DFT (PBEsol) predicts that Fe$_{5}$AgGe$_{2}$ [P-4m2] (middle pair) has a near-Fermi-level density of states (DOS, window half-width ≈ 0.4 eV) of 0.722 states/eV per atom, a spin polarization ratio near the Fermi energy of -19.25 %, a total spin moment m$_{s}$ of the cell of 19.07 μ_B and a maximum local spin moment of 2.548 μ_B.